[r2SCAN ΔSCF] wurtzite AlN (P63mc), Be on Al's site next to O on N's site, charge 0, atom: Be with 3 N at 1.72 Å, part of the defect (remark: such values missed their lab check, which had only other elements): ΔE_B(Be 1s) relative to Be_Al (q = -1) = 0.89 eV